Calculated properties

## MoO7Sr3Ti [I4mm], -0.8% [100] uniaxial strain
PBEsol results
density of states within about 0.4 eV of the Fermi energy: 0.211 states/eV per atom
strain-induced change in total energy: 0.811 meV/atom
stress along the uniaxial loading direction (positive for tension): -2.397 GPa